DFT results

1. HfSn<sub>3</sub>S<sub>4</sub>Se<sub>2</sub>Te<sub>2</sub> [Cm]: rev-vdW-DF2 mean density of states in a window of roughly ±0.4 eV centred on E<sub>F</sub> 0.285 states/eV per atom, mixing enthalpy with respect to Pm Hf<sub>2</sub>S<sub>2</sub>SeTe and Pm Sn<sub>2</sub>S<sub>2</sub>SeTe 22.74 meV per atom
2. Zr<sub>2</sub>TaTe<sub>6</sub> [C2/m], 2D sheet, layer count 2: r2SCAN+D3(BJ) mean density of states in a window of roughly ±0.2 eV centred on E<sub>F</sub> 0.439 states/eV per atom
3. TiMn2Co6As6 [R-3]: PBEsol heat of formation -0.24 eV atom⁻¹
4. GdLa<sub>2</sub>O<sub>3</sub>, thin film exposing the (10-10) face, thickness ≈ 9 Å, indices referred to the ordered cell: PBEsol work function Φ 2.98 eV
5. CsGeSbBr<sub>6</sub> [P312], (11-20) slab, 3.6 Å thick film: PBEsol surface formation energy 0.15 J/m²
6. NbW<sub>3</sub>SSe<sub>7</sub> [Pm], neutral vacant Se site (Vac<sub>Se</sub>) (site 2 of 7), supercell of 24 atoms: r2SCAN mean density of states in a window of roughly ±0.4 eV centred on E<sub>F</sub> 0.370 states/eV per atom
7. Sc<sub>4</sub>C<sub>2</sub>SbP [P-6m2], neutral Sb on the P site (Sb<sub>P</sub>), supercell of 32 atoms: r2SCAN mean density of states in a window of roughly ±0.4 eV centred on E<sub>F</sub> 0.235 states/eV per atom
8. monoclinic HfO2 [P21/c], (110) surface, 3.6 Å film: HSE06 IP 7.53 eV
9. AgCuPS<sub>4</sub> [I-4], neutral S on the Ag site (S<sub>Ag</sub>), supercell of 35 atoms: r2SCAN+D4 mean density of states in a window of roughly ±0.4 eV centred on E<sub>F</sub> 0.509 states/eV per atom
10. HgSnS [P2<sub>1</sub>/m]: PBEsol arithmetic mean of the Voigt and Reuss shear moduli 7.84 GPa, Hill-averaged Young's modulus 21.11 GPa, Hill-averaged Poisson ratio 0.346, v<sub>L</sub> (polycrystal) 2.111 km/s, polycrystalline shear wave velocity 1.024 km/s, Debye temperature from elastic constants 115.7 K
11. Al<sub>2</sub>BP<sub>2</sub>As [P3m1]: HSE06 calculated VBM–CBM gap 1.76 eV
12. SnGeTe<sub>2</sub> [C2]: r2SCAN calculated largest eigenvalue gap in the neighborhood of the Fermi level 0.276 eV, calculated gap between the highest occupied and lowest unoccupied levels 0.276 eV
13. α-Cr, Lu substitutional (Lu<sub>Cr</sub>), site fraction 1/32: r2SCAN+SOC substitution energy 2.77 eV
14. Ti<sub>5</sub>NbCo<sub>6</sub> [Immm], (001) slab, 11.7 Å thick film: PBEsol calculated VBM–CBM gap 0.00 eV
15. AuAl [P6<sub>3</sub>/mcm]: r2SCAN heat of formation -0.34 eV atom⁻¹ [measured: AuAl (β): formation enthalpy = -77.4 kJ/mol, or -0.401 eV/atom]
16. Y<sub>2</sub>ScTi<sub>3</sub>Pt<sub>3</sub> [Amm2]: SevenNet-l3i5 (machine-learned potential) cell volume per atom 20.2 Å^3/atom
17. Pt2Se3Te [P21/m], sheet, 1 layer: MS-B86bl electron affinity χ 4.57 eV
18. CaTlSCl [R3m], 2D sheet, layer count 2: rev-vdW-DF2 cleaving energy 0.46 J/m²
19. PbZnTe2 [P3m1]: TASK average electron effective mass 0.15 m₀
20. AuAg2SiSe4 [I-42m], (100) surface, 11.5 Å film: PBEsol IP 5.70 eV
21. Mg<sub>3</sub>BN<sub>3</sub> [P4/mmm], Fe-for-B substitution (Fe<sub>B</sub>), site fraction 1/8: HSE06 calculated largest eigenvalue gap in the neighborhood of the Fermi level 1.927 eV, calculated gap between the highest occupied and lowest unoccupied levels 0.000 eV, cell spin magnetic moment 5 μ_B, largest atomic spin magnetic moment 2.837 μ_B
22. Y<sub>2</sub>CuO<sub>4</sub> [Cmce]: SevenNet-l3i5 (machine-learned potential) cell volume per atom 12.9 Å^3/atom
23. Zr<sub>2</sub>TiAl<sub>3</sub> [P6<sub>3</sub>/mmc], neutral vacant Ti site (Vac<sub>Ti</sub>), 36-site supercell, all Δμ = 0 relative to the elemental phases: HSE06 (remark: doubtful: it includes the strain energy of another functional's geometry) ΔE<sub>f</sub> 1.21 eV
24. Pd<sub>4</sub>Ge [Cmmm]: PBEsol mean density of states in a window of roughly ±0.4 eV centred on E<sub>F</sub> 0.492 states/eV per atom